Crystal, Space group, Theory, Remark, Result
Pb2Mg5S4Se3, R3m, MS1, doubtful: it includes the strain energy of another functional's geometry, formation energy from the elements -1.11 eV atom⁻¹
Ti2Cu3Ni, Cmmm, r2SCAN meta-GGA, -, formation energy from the elements -0.02 eV atom⁻¹
orthorhombic In3BN4, Imm2, DFT (PBEsol), -, volume 13.3 Å^3/atom
orthorhombic Sn3Si2C3, Fmm2, MACE-MPA-0 (machine-learned potential), -, wavenumber of the lowest-lying optical phonon at the Brillouin zone centre (negative if imaginary) 15.95 1/cm